First-principles data

r2SCAN+rVV10 with HSE06 band edges predicts that Bi_{Ga} in zinc-blende GaSb (remark: an unsure finite-size correction; spin-orbit coupling matters here, and is left out; a charge may not be stable) has a double donor level (+2/+1) above Ev of 0.04 eV and a double donor level (+2/+1) below Ec of 0.83 eV. DFT-HSE06 gives Lu on Hf's site next to Si on Hf's site in monoclinic HfO2 (P21/c) (charge 0, spin 1/2, about C1 symmetry, nucleus: Si with 5 O at 1.67 to 1.84 Å, part of the defect, 2.95 Å from the atom with the most spin) (remark: a lower, rearranged state exists) a Voronoi spin population of the atom of -0.004 electrons, a site-projected net spin of s character (PAW sphere) of -0.002 electrons and a p-orbital spin population in the atom's PAW sphere of -0.004 electrons. DFT-HSE06 gives the F_{O}–La_{Hf} center in Hf1 O4 Si1 (I4_1/amd, #141) (charge -1, spin 1/2, about Cs symmetry, nucleus: Si with 3 O at 1.64 to 1.65 Å and 1 F at 1.85 Å, with the most spin) (remark: this charge is never the stable one; the isotropic part lacks core polarization) a smallest-magnitude principal value of the ²⁹Si hyperfine tensor of -581 MHz, a ²⁹Si principal hyperfine coupling constant (intermediate in magnitude) of -583 MHz and a largest-magnitude principal component of A(²⁹Si) of -699 MHz. DFT-r2SCAN predicts that Au diffusion via vacancies in Mo1 P1 (P-6m2, #187) (on P's site, paired with a vacancy of P) has a QTAIM (Bader) net atomic charge of Au at the saddle point of -0.82 e, a local magnetic moment on Au in the transition state of 0 Bohr magnetons, a V_rel (saddle point) of 5.4 Å³, a closest Au-Mo contact in the saddle-point configuration of 2.57 Å and a closest Au-P contact in the saddle-point configuration of 3.15 Å. DFT-r2SCAN predicts that interstitial Sn in amorphous Ta2O5 (mean over cells' lowest sites) (remark: not checked against measurements; a learned potential made the glass) has a transition level (+4/+2) above Ev of 1.58 eV. DFT-r2SCAN gives a Zn atom (bonded to 5 O; to 4 O without the defect; 2.51 Å from the defect) at an O vacancy holding two H (charge +2; as one H on metal and a hydroxyl; the missing O was bonded to 2 Ga and 1 Zn; nearest metals Ga at 1.8 Å, Ga at 1.9 Å, Zn at 2.6 Å, Zn at 3.2 Å and Ga at 3.4 Å) in amorphous In-Ga-Zn-O (In:Ga:Zn = 1:3:6) (remark: not checked against measurements; a learned potential made the glass; without the cell's charged background, about 0.2 eV higher per unit of positive charge; with the core hole its sign may differ) a ΔEB(Zn 1s, initial state) with respect to the pristine-film Zn average of 0.05 eV and an initial-state chemical shift of the Zn 1s XPS binding energy from the same atom's defect-free value of 0.45 eV. r2SCAN+rVV10//rev-vdW-DF2 predicts that SiCl4* → SiCl3* + Cl* on Ru/Si-terminated RuSi(110) (CsCl-type) with 14.4 Si per nm² already adsorbed (0.97 nm² cell) (remark: not checked against measurements; the surface itself rearranges) has an energy change of the surface reaction, each species adsorbed on its own of -0.57 eV. r2SCAN molecular dynamics predicts that a recoiling Si atom in N2 O1 Si2 (sinoite structure, axes c < b < a, bonded to 3 N and 1 O, 200-atom cell at 0 K, kicked along [-0.25 0.69 1], 46° from pointing at a bonded neighbour, on a line that passes 0.5 Å from the O atom 3.3 Å ahead) (remark: not checked against measurements) has an excess energy of the relaxed damaged cell over the undamaged cell following a recoil of 46.9 eV of 8.22 eV and an excess energy of the relaxed damaged cell over the undamaged cell following a recoil of 51.4 eV of 7.47 eV. rev-vdW-DF2 predicts that an ordered monolayer of the phosphonic acid C8H19O3P (R-PO(OH)2 → RPO3H* + ½ H2, R = octyl) on pristine (111) facet of Rh (remark: this kind of calculation missed its lab check) has a SAM packing density with the lowest energy per adsorbate (3.22 vs 4.02 vs 4.6) of 4.02 molecules/nm². r2SCAN+rVV10 gives the reaction OH* + NH3 → NH2* + H2O (surface group's replacement) on α-cristobalite SiO2(101) with 4.9 single silanols per nm² (1.63 nm² cell) a ZPVE correction to ΔE‡ referenced to the adsorbed reactants of -0.01 eV, a ZPE correction to the TS energy (relative to separated reactants) of 0.08 eV, a zero-point energy correction to the adsorption energy before reaction of 0.09 eV and a change in zero-point energy from isolated reactants to isolated products of -0.02 eV. r2SCAN+rVV10 predicts that the reaction La-O + HCl → La-Cl + H-O of one molecule with one La-O bond in La2O3 glass (at one 2.78 Å bond picked for a low transition state and for a low product, with the attacked La bonded to 7 O, and the leaving O to 4 La at angles of 83°, 103° and 163° to the bond, in the product) (remark: a learned potential made the glass; other bonds change too; the molecule falls apart with no barrier) has a distance of the departing oxygen atom from the attacked lanthanum atom of 3.44 Å, an internuclear distance r between the attacked lanthanum and the chlorine of the attacking molecule of 3.21 Å, a distance of the transferred hydrogen atom from the molecule's chlorine atom of 2.14 Å and a leaving O–transferred H separation of 0.97 Å. r2SCAN+rVV10//rev-vdW-DF2 gives the reaction Ir(CH2CHCH2)* + O* → Ir(CH2CHCH)* + OH* on Ir(100) (remark: the same calculation in rev-vdW-DF2 missed its lab check) an energy barrier measured from the isolated adsorbed reactants of 0.75 eV. DFT-HSE06 gives Hg on Ge's site in rutile GeO2 (P42/mnm) (charge -1, spin 1/2, about D2h symmetry, nucleus: Ge with 6 O at 1.78 to 1.93 Å, 3.5 Å from the atom with the most spin, mean of 4 alike) (remark: the isotropic part lacks core polarization) an a_iso(⁷³Ge) of 1.17 MHz and an anisotropic ⁷³Ge hyperfine coupling constant b (A∥ = a + 2b) of -0.05 MHz. LAK on r2SCAN geometries predicts that an O atom (bonded to 3 Ga; 3.45 Å from the defect) at an O vacancy (charge 0; the missing O was bonded to 1 Ga and 2 Zn; nearest metals Zn at 1.3 Å, Ga at 1.6 Å, Zn at 2.2 Å, Zn at 3.4 Å and Ga at 3.4 Å) in amorphous Ga-Zn mixed oxide with a molar Ga-to-Zn ratio of 1:2 (remark: such values missed their lab check; a learned potential made the glass) has a nuclear quadrupole coupling constant C_Q of ¹⁷O of 3.54 MHz. transition-state theory with Eckart tunneling on PBE0-D3(BJ)//ωB97X-D3(BJ) predicts that the gas-phase protolysis TaCl4I + HI → TaCl3I2 + HCl (remark: the same calculation in ωB97M-V missed its lab check on rates) has a log₁₀[k∞(100 °C)/(cm³ molec⁻¹ s⁻¹)] of -16.2, a log₁₀[k∞(200 °C)/(cm³ molec⁻¹ s⁻¹)] of -15.7, a log₁₀[k∞(300 °C)/(cm³ molec⁻¹ s⁻¹)] of -15.3 and a log₁₀[k∞(400 °C)/(cm³ molec⁻¹ s⁻¹)] of -15.0. DD-PBE0 predicts that Si self-diffusion in bulk diamond-cubic Si (charge 0) (remark: not checked against measurements; not relaxed in its magnetic state) has a total activation energy for diffusion of 4.12 eV. DFT-r2SCAN predicts that B trapped at a vacancy of Co in Co1 Si1 (P2_13, #198) (B next to 3 Co and 4 Si, including the vacancy's formation, B taken from B2H6 with release of H2, removed Co referred to the pure element) (remark: not checked against measurements) has an E_sol (no ZPE) of 3.91 eV and a zero-point-corrected energy of solution ΔE_sol of 3.55 eV. DD-PBE0 on HSE06 geometries gives the Ge_{Y}–V_{O} center in C-type Y2O3 (charge -2, spin 1/2, on the Y site with 6 O at a mean 2.28 Å, about C1 symmetry, nucleus: Y with 5 O at 2.23 to 2.29 Å, 3.24 Å from the atom with the most spin) (remark: the isotropic part lacks core polarization) an isotropic part of the ⁸⁹Y hyperfine tensor of -9.57 MHz and an Y-89 axial HFCC b (A∥ = a_iso + 2b) of -1.56 MHz. HSE06//r2SCAN+rVV10 predicts that the removal of one surface atom as H2O(g) on anatase TiO2(001) with 10.9 HBr per nm² adsorbed on the clean surface (1.28 nm² cell) (remark: not checked against measurements; a lower structure may exist; a rebuilt layer, which a real surface needn't reach; an upper bound; the starting surface has a lower form) has a minimum removal energy over the sites sampled, any ligands coming from the surface of 0.45 eV. DFT-PBEsol gives a single Mg adatom at a close-packed step of V(110) an adsorption energy difference between the foot of the step and the terrace (step minus terrace, negative if the step is favored) of -0.404 eV. PBEsol on HSE06 geometries predicts that the Ti_{Al}–H_{i} center in wurtzite AlN (P6_3mc, #186) (charge -2, spin 1, about Cs symmetry, nucleus: Al with 4 N at 1.84 to 1.93 Å, 3.04 Å from the atom with the most spin, mean of 2 alike) (remark: the isotropic part lacks core polarization) has a ²⁷Al Fermi contact coupling A_iso of 0.72 MHz and a ²⁷Al anisotropic hyperfine constant b (A∥ = a + 2b) of 1.33 MHz. LAK on r2SCAN geometries gives an O atom (bonded to 3 In at 2.08 to 2.16 Å) in amorphous In-Ga-Zn-O (In:Ga:Zn = 2:1:1) (defect-free, quenched sample 8) (remark: such values missed their lab check; a learned potential made the glass) a nuclear quadrupole coupling constant C_Q of ¹⁷O of -2.79 MHz. DD-r2SCAN gives Sb on Cd's site in zinc-blende CdTe (F-43m) (net spin 0 μB at charge +1 and 1 μB at charge 0) (remark: other motions may carry the capture; one vibration describes it poorly; from an extrapolated curve; such barriers missed their lab check, and real ones can be far lower) a Marcus barrier for valence-band hole capture by the 0 charge state of 0.13 eV. HSE06 on r2SCAN+rVV10 geometries gives a Pca2_1 Hf0.5Zr0.5O2 (010) slab in vacuum (6 cation layers) (polar axis c, Hf and Zr in alternate planes, with 1 HCl taken up on each face per 27 Å² cell) (remark: not checked against measurements; the bare film is only metastable; sensitive to the arrangement of H) a Δ(E_vac − E_VBM) relative to the bare film (bulk VBM, mean of the two faces) of 0.57 eV. r2SCAN on r2SCAN+rVV10 geometries gives a Si atom (bonded to 3 O and C) of intact adsorbed (3-aminopropyl)triethoxysilane on H/Ru(0001) (1 ML, fcc hollow) (coverage 0.63 per nm²) (remark: at best metastable, as a reacted form is lower; the hole is probably overscreened in this small cell) a Bader charge on Si in the core-hole state, including the charge of the hole of 2.94 e and a Bader electrons gained by the adsorbate upon core-hole creation (overestimates the charge transfer) of 0.21. harmonic transition-state theory on rev-vdW-DF2 gives the reaction Ti(N(CH3)2)2Cl2* → Ti(CH3NCH2)(N(CH3)2)Cl2* + H* on Si-terminated C54-TiSi2(111) precovered with 8.8 Si per nm² (1.36 nm² cell) (remark: this method missed its lab check on clean surfaces' barriers; may be too fast, as any rise to the separated fragments isn't counted) a 200 °C forward rate constant, log10(k/s⁻¹) of 5.0, a 300 °C forward rate constant, log10(k/s⁻¹) of 6.5, a 400 °C forward rate constant, log10(k/s⁻¹) of 7.6 and a reactive sticking coefficient at 300 °C (log10) of -5.8. HISS predicts that an As dangling bond bonded to three Ga in the HfO2/GaAs(110) interfacial region (1.2 Å into the GaAs from interface 2, the lower (110) face of GaAs against HfO2, total charge 0, reaction: As• + H2O → As-OH + H) (remark: one path at one site in one model; the released atom ends up bonded, not free; an end point may not be fully relaxed; more than one step, with one saddle converged; not checked against measurements) has a transition-state energy, ETS, with the bare neutral dangling bond and H2O in the gas phase as the energy zero of 1.78 eV. G0W0@ωB97X-D3(BJ)//ωB97X-D3(BJ) predicts that gaseous HfF4(SMe2) (name: (dimethyl sulfide)tetrafluorohafnium) (remark: not checked against measurements) has a binding energy of occupied level 13 counted down from the HOMO, degenerate levels counted once of 20.8 eV, a binding energy of occupied level 14 counted down from the HOMO, degenerate levels counted once of 23.9 eV, a binding energy of occupied level 15 counted down from the HOMO, degenerate levels counted once of 26.0 eV, a binding energy of occupied level 16 counted down from the HOMO, degenerate levels counted once of 35.3 eV and a binding energy of occupied level 17 counted down from the HOMO, degenerate levels counted once of 36.0 eV. r2SCAN+rVV10 predicts that the reaction Ni(Me2amd)* + Cl* + H(Me2amd)(g) → Ni(Me2amd)2* + HCl(g) (Me2amd = N,N'-dimethylacetamidinate) at the added Ni atom (originally bonded to 4 Cl) on NiCl2(10-14) with one added NiCl2 unit (1.44 nm² cell) (remark: not checked against measurements; another spin state is close in energy) has a reaction energy of the ligand's uptake of -0.08 eV. HSE06-D3(BJ)//r2SCAN+rVV10 predicts that the etch step *GaF + HF(g) → *GaF-F + H (on 1 As) (HF splitting its H-F bond; once the site has reacted with 1 HF) on bare GaAs(110) (1.35 nm² cell) (remark: its k-points omit Γ, so the gap may be too wide) has a calculated energy gap Eg of the thin slab with its surface states prior to the reaction of 2.07 eV, a HOMO level of the slab before the etch step (E_vac = 0) of -5.92 eV and a lowest unoccupied level of the slab relative to the vacuum level before reaction of -3.85 eV. DFT-r2SCAN predicts that Ga on Si's site near the interface of amorphous SiO2 on amorphous InGaZnO4 (1.9 Å into the amorphous SiO2 from interface 1, at a site bonded to 4 O) (remark: one site in one model; the same calculation in HSE06 missed its lab check) has a (0/-1) charge transition level above the a-InGaZnO4 VBM of 0.67 eV. r2SCAN + Kubo-Greenwood on PBEsol geometries predicts that amorphous Cr3Si (melt-quenched, begun with parallel moments, atoms at rest, two spin channels in parallel) (remark: the same calculation in PBEsol missed its lab check on glasses; spin mixing could raise it; from only one cell; some moments ended antiparallel, which may not be the lowest order; this functional tends to overestimate metals' moments; a learned potential made the glass) has a ρ0 of 176 μΩ-cm.